DFT results

Al-doped 4H-SiC (P6₃mc, 1.56% of C sites substituted, 7.6×10²⁰ cm⁻³), r2SCAN cell dimensions of the dopant-free crystal, periodic neutral dopants, h site 4-fold coordinated by Si, local point group 3m, spin-orbit effects excluded | LAK on r²SCAN geometries (remark: not checked against measurements; another form is close in energy, and other methods may prefer it) | Al share of the CB edge: 1.5 % | CBM spin splitting (minority − majority): 0.011 eV